YMgZn2 (Fm-3m), (110) surface by DFT-r2SCAN → γ_surf 1.23 J m-2